DFT results

Task: estimate the r2SCAN + SOC result for FrSr2Nb3O10 in P4/mmm.
Answer: VB spin splitting 0.00 meV, valence-band spin-splitting strength α_v 0.00 eV Å, conduction-electron spin splitting 0.00 meV and spin-splitting strength α in the conduction band 0.00 eV Å

Q: What does r2SCAN + SOC give for monoclinic C4H3BrClN3 in P21/c, #14?
A: The VB spin splitting is 0.00 meV, the valence-band spin-splitting strength α_v is 0.00 eV Å, the conduction-electron spin splitting is 0.00 meV and the spin-splitting strength α in the conduction band is 0.00 eV Å.

Task: estimate the r2SCAN + SOC result for α-PtO2 in P63mc, #186.
Answer: VB spin splitting 34 meV and conduction-electron spin splitting 3 meV

Q: What does r2SCAN + SOC give for cubic Ra2LuBiO6 in Fm-3m, #225?
A: The VB spin splitting is 0.00 meV, the valence-band spin-splitting strength α_v is 0.00 eV Å, the conduction-electron spin splitting is 0.00 meV and the spin-splitting strength α in the conduction band is 0.00 eV Å.

Q: What does r2SCAN + SOC give for orthorhombic Ga2SnO4 in Ama2, #40?
A: The VB spin splitting is 0.00 meV, the conduction-electron spin splitting is 0.00 meV and the spin-splitting strength α in the conduction band is 0.05 eV Å.

Task: estimate the r2SCAN + SOC result for RbK3H4 in I4/mmm.
Answer: VB spin splitting 0.00 meV, valence-band spin-splitting strength α_v 0.00 eV Å, conduction-electron spin splitting 0.00 meV and spin-splitting strength α in the conduction band 0.00 eV Å

Task: estimate the r2SCAN + SOC result for monoclinic Sr3OTe2 in C2/c, #15.
Answer: VB spin splitting 0.00 meV, valence-band spin-splitting strength α_v 0.00 eV Å, conduction-electron spin splitting 0.00 meV and spin-splitting strength α in the conduction band 0.00 eV Å

Q: What does r2SCAN + SOC give for orthorhombic RbSr4(BO3)3 in Ama2, #40?
A: The VB spin splitting is 0.00 meV and the conduction-electron spin splitting is 0.00 meV.